Simulation summary

crystal & symmetry & method & remark & result \\
\hline
NbMnB3 & Cmcm & r²SCAN & - & largest atomic moment 2.31 μB; magnetisation 0.00 T; size of the spin polarisation at Fermi level 0.00 %; lead of parallel spins over the best other order -18 meV per magnetic atom \\
NdMn2 & Ama2 & r²SCAN & 4f moments left out & largest atomic moment 4.05 μB; magnetisation 0.01 T; size of the spin polarisation at Fermi level 40 % \\
Zn8Ti7MoN16 & P1 & r2SCANh & - & largest atomic moment 0.88 μB; magnetisation 0.00 T; lead of parallel spins over the best other order -1 meV per magnetic atom \\
TiPt2Cu & P4/mmm & r²SCAN & the magnetic order is undecided & largest atomic moment 0.48 μB; magnetisation 0.00 T; size of the spin polarisation at Fermi level 0.00 %; lead of parallel spins over the best other order -1 meV per magnetic atom \\
Sc2Fe2C3 & C2/m & r²SCAN & - & largest atomic moment 1.52 μB; magnetisation 0.00 T; size of the spin polarisation at Fermi level 0.00 %; lead of parallel spins over the best other order -66 meV per magnetic atom \\
brannerite-type MnV2O6 & C2/m & r²SCAN & the magnetic order is undecided & largest atomic moment 3.94 μB; magnetisation 0.00 T; lead of parallel spins over the best other order -1 meV per magnetic atom \\
PrNi5 & P6/mmm & r²SCAN & 4f moments left out & largest atomic moment 0.50 μB; magnetisation 0.26 T; size of the spin polarisation at Fermi level 52 %; lead of parallel spins over the best other order 25 meV per magnetic atom \\
Li4EuIn & F-43m & r²SCAN & - & largest atomic moment 6.98 μB; magnetisation 0.00 T; size of the spin polarisation at Fermi level 0.00 %; lead of parallel spins over the best other order -49 meV per magnetic atom \\
Ti16CoC8As7 & Amm2 & r²SCAN & the magnetic order is undecided & largest atomic moment 1.38 μB; magnetisation 0.03 T; size of the spin polarisation at Fermi level 9 % \\
MgNiSiO4 olivine & - & r2SCAN+U & - & largest atomic moment 1.72 μB; magnetisation 0.00 T; lead of parallel spins over the best other order -10 meV per magnetic atom \\
TiCuIn & P63/mmc & r²SCAN & - & largest atomic moment 0.73 μB; magnetisation 0.00 T; size of the spin polarisation at Fermi level 0.00 %; lead of parallel spins over the best other order -14 meV per magnetic atom \\
La6TaO12 & R-3 & r²SCAN & - & largest atomic moment 0.15 μB; magnetisation 0.04 T; size of the spin polarisation at Fermi level 99 %; lead of parallel spins over the best other order 11 meV per magnetic atom \\
Ba2VS4 & P21/m & r²SCAN & the magnetic order is undecided & largest atomic moment 0.85 μB; magnetisation 0.06 T \\
Pd2F5 & P-1 & r²SCAN & - & largest atomic moment 1.21 μB; magnetisation 0.00 T; lead of parallel spins over the best other order -95 meV per magnetic atom \\
Ti2CuIn & P4/mmm & r2SCAN+rVV10 & - & largest atomic moment 0.74 μB; magnetisation 0.00 T; size of the spin polarisation at Fermi level 0.00 %; lead of parallel spins over the best other order -11 meV per magnetic atom \\
TiCo4Ge3 & P4/mmm & r²SCAN & - & largest atomic moment 1.10 μB; magnetisation 0.47 T; size of the spin polarisation at Fermi level 73 %; lead of parallel spins over the best other order 15 meV per magnetic atom \\